Computed values

Calculations on Ag2PAs2Br (Pmn21) with PET-OMat-S (machine-learned potential) yield an E_form of 0.0 eV/atom.
With PBEsol, we obtain for ordered AlAs0.75P0.25 (Pm-3m) a DOS near E_F (about ±0.4 eV) of 0.352 states/eV per atom, a G_Hill of 31.97 GPa, a modulus of elasticity (Hill average) of 86.09 GPa, an enthalpy of mixing ΔH_mix from the Fm-3m end members AlAs and AlP of 14.14 meV/atom, an isotropic Poisson ratio (VRH) of 0.346 and a polycrystalline longitudinal elastic wave velocity v_l of 5.627 km/s.
With PBE+D3(BJ), we obtain for CrNbS4 (Cm) a cell parameter a of 11.70 angstrom, a cell parameter along the b axis of 3.186 angstrom, a unit-cell edge length c of 5.494 angstrom, a density of 4.484 g cm⁻³, a mean nearest-neighbour (NN) spacing of 2.335 angstrom and an angle β between the conventional lattice vectors a and c of 99.05 °.
With PBE, we obtain for the (11-20) facet of ZrNbN2 (zirconium niobium nitride) (P-6m2) (film 9.2 angstroms in thickness) a mean nearest-neighbour (NN) spacing of 2.149 angstrom, an extent of the slab's atomic coordinates along the surface normal of 7.717 angstrom and a shortest nearest-neighbor distance of 2.026 angstrom.
Calculations on the (10-10) facet of Zn3SSe2 (P63mc) (film 10.3 angstroms in thickness) with PBE yield a computed bandgap energy of 1.7 eV.
Calculations on Hf4Zr2CN5 (Cm) with PBEsol yield a DOS near E_F (about ±0.4 eV) of 0.284 states/eV per atom and an enthalpy of mixing ΔH_mix from the C2/m end members Hf2ZrN3 and Hf2ZrC3 of -25.24 meV/atom.
With PBE+U, we obtain for a freestanding sheet of MnPtS4 (manganese platinum sulfide) a largest single-site spin moment (m_max) of 3.427 μB.
With r²SCAN+D3(BJ)-ATM, we obtain for B on the C site (BC) in monoclinic Na2CO3 (with 12.5% boron) a net spin magnetic moment per cell of 1 μB and a largest single-site spin moment (m_max) of 0.245 μB.
Calculations on a neutral Nb vacancy in a sheet of NbS2 (36-atom cell, S-rich) with optB88-vdW (remark: doubtful: it includes the strain energy of another functional's geometry) yield a ΔE_f of 2.2 eV.
Calculations on Pb2BiSb3O6S6 (P1) with r2SCAN yield a density of 6.047 g cm⁻³, a mean nearest-neighbour (NN) spacing of 2.222 angstrom, a cell parameter a of 5.967 angstrom, a cell parameter along the b axis of 8.121 angstrom, a unit-cell edge length c of 8.295 angstrom and an average distance between Sb and its 3 nearest neighbours of 2.034 angstrom.
Calculations on Pt3PdGe2Si2 (Pm) with optB88-vdW yield a DOS near E_F (about ±0.4 eV) of 0.270 states/eV per atom.
With PET-OMAD-S (machine-learned potential), we obtain for HfTiN (Cmmm) (remark: without LO-TO splitting) a top zone-centre optical mode of 605 cm^-1.
Calculations on Ga substituting for Si (site 1 of 2) in 4H-SiC (P63mc) (1 in 16) with PBE yield a substitution energy of 2.5 eV.
With LDA, we obtain for SnGe2SeTe2 (P3m1) a cell parameter a of 4.137 angstrom, a unit-cell edge length c of 10.31 angstrom, a density of 6.501 g cm⁻³, a mean nearest-neighbour (NN) spacing of 2.824 angstrom and a shortest nearest-neighbor distance of 2.821 angstrom.
Calculations on Sb on the Si site (SbSi) (3-fold site) in Si2CGe (R3m) (with 25% antimony) with PBEsol yield a DOS near E_F (about ±0.4 eV) of 0.256 states/eV per atom.
Calculations on the (001) facet of intermetallic Ni3Al4 (C2/m) (film 6.2 angstroms in thickness) with RPBE (remark: doubtful: it includes the strain energy of another functional's geometry) yield a surface energy per unit area of 2.1 J/m².
Calculations on TiTaO4 (titanium tantalum oxide) (Pmn21) with PBEsol yield an E_form of -3.0 eV/atom.
Calculations on Y3TlZnAs4 (yttrium thallium zinc arsenide) (P-43m) with GLLB-SC yield an electron effective mass m* of 0.69 mₑ.
Calculations on the (100) facet of TaTiSi2 (tantalum titanium silicide) (Cmmm) (film 10.5 angstroms in thickness) with PBE (remark: doubtful: it includes the strain energy of another functional's geometry) yield a surface energy per unit area of 1.8 J/m².
With r2SCAN, we obtain for a freestanding sheet of 1T-SnSe2 (P-3m1) (N = 4 layers) an ionization potential (IP) of 6.2 eV.
Calculations on the (100) facet of CuAlH4 (copper aluminum hydride) (Cmmm) (film 5.9 angstroms in thickness) with WC yield an electron affinity of 4.1 eV.
Calculations on YAgTi2O6 (yttrium silver titanium oxide) (Pmn21) with PBE (remark: doubtful: it includes the strain energy of another functional's geometry) yield an E_form of -2.7 eV/atom.
With rVV10, we obtain for a freestanding sheet of SnCuO2 (tin copper oxide) (Cm) (1 ML) a mean nearest-neighbour (NN) spacing of 1.975 angstrom, a z_max − z_min of the atomic positions of 6.436 angstrom, a cell parameter a of 4.235 angstrom and a cell parameter along the b axis of 6.024 angstrom.
With PET-OMat-S (machine-learned potential), we obtain for Cd3SeS2 (Cmc21) an E_form of -0.6 eV/atom.